Simulation summary

Co substituting for Si at the (101) twin boundary in C54 TiSi2, 2.49 solute atoms per nm², with a the shortest axis and c the longest | LDA + Landauer transport (remark: the same calculation in r2SCAN missed its lab check on pure metals' clean boundaries; the functionals differ widely on the added resistance; what a magnetic solute adds depends strongly on the functional; the functionals differ on the solute's moment; may not be converged; its magnetic state is unsure) | spin-up resistance-area product: 2.01 fΩ m² | spin-down resistance-area product: 2.20 fΩ m²
melt-quenched amorphous InGaZnO4 (quench rate 270 K/ps), O atom (neighbours Ga at 1.83 Å (which has 5 O), Ga at 1.89 Å (5 O), In at 2.13 Å (5 O)), defect-free, quenched sample 5, rearranged to a lower form, 1 eV broadening, energy scale calibrated to ZnO's measured peak | r2SCAN with a full core hole (remark: not checked against measurements; a learned potential made the glass) | O K-edge σ_abs at peak 1 of 2: 1.06 Mb | oxygen K-edge photoabsorption cross section at peak 2 of 2: 0.75 Mb
H penetration into Ru(0001), the most weakly bound atom of an adsorbed layer of 15.7 H atoms/nm² (9 per cell), with the others left on the surface, from its most stable site up to 2.15 Å deep to that 2.15 to 4.3 Å deep | r2SCAN+rVV10 on rescaled rev-vdW-DF2 geometries (remark: not checked against measurements; not the effective barrier, as the route passes a lower minimum that would trap the atom) | transition-state energy relative to the initial state, excluding zero-point energy: 0.67 eV
hydroxylated (0001) surface of α-Al2O3 with a bridging OH density of 15.3 nm⁻², reaction O-H* + O-BCl2* → (O)2BCl* + HCl (later ligand exchange; following O-H* + BCl3 → O-BCl2* + HCl; the grafted B is bonded to one O of the surface), 1.37 nm² cell | r2SCAN+rVV10 (remark: not checked against measurements) | ΔE_rxn (separated products, best site found): -0.09 eV
hafnium diboride [P6/mmm, #191], V_Hf–Cl complex, Cl next to 4 B and 2 Hf, including the vacancy's formation, Cl taken from Cl2 gas, removed Hf referred to the pure element | PBEsol on rescaled r2SCAN geometries (remark: not checked against measurements) | E_sol (no ZPE): 9.12 eV | ZPE-corrected solution energy (ZPE from r2SCAN): 9.15 eV
tetragonal (P4mm) PbTiO3(001) sandwiched between short-circuited Au(001) electrodes, 16 cation planes thick, ending in TiO2 below and PbO above, fcc Au strained to fit the film, abrupt single-domain model, polarized toward the top interface, reached by spontaneous reversal from the opposite polarity, at the interface that the polarization points toward | r2SCAN+rVV10 (remark: not checked against measurements; the electrode is strained by up to 5.7%; the film reconstructed here) | height of the first electrode layer above the film's outermost cations: 2.76 angstrom | vertical buckling in the electrode's terminating layer at the interface: 0.08 angstrom | Bader charge summed over the near half of the electrode, per interface area: -1.87 e/nm² | average Bader charge of the film's outermost O atoms: -1.17 e | maximum vertical offset Δz of the film's O from its outermost cations (positive toward the electrode): -0.40 angstrom
wurtzite ZnO [P63mc], Si on Zn's site next to Sn on Zn's site, charge +2, Cs symmetry, local vibrational mode: the 4th highest of 6, mostly of atoms other than the defect's Si | DFT-r2SCAN (remark: its lab check passed, but had no case like this) | Δω_harm (²⁸Si→³⁰Si at defect Si): -2.3 cm^-1
the gas-phase reaction Ga(iPr-amd)3 → Ga(iPr-amd)2 + iPr-amd, iPr-amd: N,N'-diisopropylacetamidinato | a collision-limit estimate on r2SCAN-D4//PBE0-D3(BJ) (remark: not checked against measurements) | upper bound on log10(k∞/s⁻¹) at 400 °C: -2.8
bare Al(111) substrate, ordered monolayer of the sulfonic acid C6H6O3S (R-SO3H → RSO3* + ½ H2, R = phenyl), 3.63 molecules per nm², 1 per cell | rev-vdW-DF2 (remark: this kind of calculation missed its lab check) | height of the monolayer's topmost atom above that of the uncoated surface, excluding hydrogen atoms: 6.7 angstrom
rutile stannic oxide, nearest-neighbor In_{Sn}–In_{Sn} pair, charge 0, spin 1, about Cs symmetry | DFT-HSE06 | total spin population on the In atoms: -0.01 electrons | total spin population on the O atoms: 2.04 electrons | total spin population on the Sn atoms: -0.02 electrons
(Mg, Ti) co-doped layered hexagonal AlN with 16.7% Mg and 16.7% Ti on the cation sites, layers held flat, clamped to the wurtzite phase's (0001) plane at -3% biaxial strain, one quasi-random Al32Mg8Ti8N48 cell | HSE06 on r2SCAN+rVV10 geometries (remark: this method missed its lab check) | calculated VBM–CBM gap (counting any defect levels): 1.61 eV
pristine Mo(110) surface, reaction RuCp2 → Ru(C5H5)* + C5H5* (dissociative adsorption), 1.12 nm² cell | r2SCAN+rVV10 (remark: the saddle covers only a later part of the step) | ZPE correction to the transition state energy, referenced to the separated reactants: -0.15 eV
adsorbate-free Ir(111), surface Ir atom (bonded to 9 Ir, and to Sn of the adsorbate; level with the adsorbate-free surface's top heavy atom) beside intact adsorbed SnCl4, coverage 0.98 per nm² | r2SCAN ΔSCF on r2SCAN+rVV10 geometries (remark: its lab check passed, but had no case like this; partly dissociated, with a bond stretched by over 18%; at best metastable, as a reacted form is lower) | binding energy of the Ir 4f7/2 photoemission line (zero at the Fermi level, calibrated using one measured line): 60.24 eV | ΔEB(Ir 4f7/2) relative to the substrate line: -0.57 eV | Ir 4f7/2 XPS shift due to initial-state effects, measured from the substrate's own peak: -0.69 eV | relaxation contribution to the Ir 4f7/2 chemical shift with respect to the substrate peak: 0.12 eV
AlP:Zn (F-43m, [Zn] = 1.5×10²¹ cm⁻³, 6.25% of the Al sublattice), periodic array of neutral dopants, at the undoped r2SCAN lattice, no spin-orbit coupling | DFT-r2SCAN (remark: the same calculation in HSE06 missed its lab check) | calculated change in Eg with doping (host-like valence edge to host-like conduction edge): -0.057 eV
clean Ge(100)-p(2×2) surface with asymmetric dimers, surface Ge atom (bonded to 3 Ge, and to P of the adsorbate; 0.5 Å below the adsorbate-free surface's top heavy atom) beside reacted PCl3 (split into Cl2P (on Ge) and Cl (on Ge)), coverage 0.78 per nm² | HSE06 ΔSCF on r2SCAN+rVV10 geometries (remark: its lab check passed, but had no case like this; a 3p hole stands in for the 3d one; other products may be lower) | Ge 3d5/2 core-level binding energy (CLBE, from the surface's pre-adsorption vacuum level, aligned to one measured peak): 34.04 eV | ΔEB(Ge 3d5/2) relative to the substrate line: 0.22 eV
ferroelectric orthorhombic hafnium dioxide, nearest-neighbor Al_{Hf}–N_{O} pair, charge +3, at a 3-fold site of O, C1 symmetry, atom: the defect's Al, with 4 O, 1 N and 2 Hf as neighbours | DFT-r2SCAN | single-atom spring constant k_max along the stiffest direction with all other atoms clamped: 31.9 eV/Å² | on-site IFC (intermediate axis, other atoms fixed): 22.5 eV/Å² | minimum principal value of the onsite force-constant tensor Φii (all other atoms clamped): 13.8 eV/Å²
Sn diffusion along the Σ9 (221)[1-10] symmetric tilt grain boundary in fcc Rh | RPBE (remark: the same calculation in r2SCAN missed its lab check) | energy penalty for substitutional occupancy by Sn relative to its most stable state there: 0.00 eV | energy of substitutional Sn paired with an Rh-site vacancy, relative to the lowest-energy Sn state there: 0.42 eV | excess energy of interstitial or interstitialcy Sn over the most favorable Sn state there: 1.72 eV
8-formula-unit perovskite SrZrO3 cell containing 1 Mg in place of Zr and 1 vacant O site, lowest arrangement found, stress-free, space group P1, pseudocubic axes a ≤ b ≤ c | DFT (LDA) (remark: not checked against measurements; includes local shifts around the defects) | mean Zr polar displacement along the a axis: 0.038 angstrom | b component of the average Zr polar displacement: 0.015 angstrom | average c-axis polar displacement of zirconium atoms: 0.007 angstrom | formal-charge ionic polarization: 4.6 μC/cm2
ZrO2 [P42/nmc], Be on Zr's site | DFT-HSE06 | dNN(Be–O) at q = +2: 1.61 angstrom | off-center displacement of Be (charge state +2): 0.70 angstrom
Si(110) with a single hydrogen atom chemisorbed on each first-layer silicon atom, etch step (*Si)(*SiH)SiBr2 + Br2(g) → (*Si)SiBr3 + *SiHBr (Br2 breaking the Si-Si chain bond; once the site has reacted with 1 HBr), 1.25 nm² cell | r2SCAN+rVV10 (remark: its k-points omit Γ, so the gap may be too wide) | calculated E_gap (thin slab, incl. surface states, before reaction): 1.99 eV
single Ag impurity atom in fluorosilicate glass (FSG) (SiOF) with 7% F, charge +1, mean over cells | RPA on r2SCAN's orbitals (remark: not checked against measurements; the glass is a bond-switching model; from 1 of 3 cells) | r2SCAN-referenced change in the barrier to diffuse 10 Å away from the lowest site: -0.05 eV
gas-phase adduct of Ta(NH2)2Cl3 with NH3 preceding protonolysis to Ta(NH2)3Cl2 and HCl, singlet | ωB97X-D3(BJ) | H-Cl bond distance (bond that forms during the reaction): 2.83 angstrom | H-Cl Mayer bond order (bond formed by the reaction): 0.00
B2H6 adsorbed on GaN(0001), with OH on three in four of the top Ga atoms and H2O on the rest, coverage 0.95 per nm², reacted: split into B2OH6 (with OH from the surface, unbound) and H (on Ga), 1 B-H bond opened | ωB97M-V//r2SCAN+rVV10 (remark: not checked against measurements; the slab has an unscreened polarization field; the surface is metastable, as it has a lower form; other products may be lower) | reactive adsorption energy relative to the gas-phase molecule (negative = exothermic): -0.79 eV
ZrO2 in the tetragonal P42/nmc structure with Gd replacing 12.5% of the cations, charge-balanced by vacancies on 3.12% of the O sites, clamped to the polar phase's (001) plane at +2% biaxial strain, in its own lowest orientation, one quasi-random Zr28Gd4O62 cell | HSE06 on r2SCAN+rVV10 geometries (remark: not checked against measurements; the tetragonal cell is distorted, and is tetragonal only on average; 4f levels left out) | calculated VBM–CBM gap (counting any defect levels): 5.40 eV